compound; case; theory; remark; segregation energy at the most stable site, relative to an interstitial site in bulk W (negative = favorable segregation) [eV]
O at the bcc W Σ17 (530)[001] symmetric tilt grain boundary; Γ = 1/0.88 atoms/nm²; DFT (r2SCAN); this method missed its lab check; -2.97